Calculated properties

[PBEsol] MgTi2Sn (P4/mmm): formation energy = -0.2 eV per atom
[HSE06] monoclinic Pt3Si (remark: doubtful: it includes the strain energy of another functional's geometry): formation energy = -0.7 eV per atom; vs experimental value: Pt3Si (phase not stated): formation enthalpy -211 kJ/mol, or -0.546 eV/atom (298 K)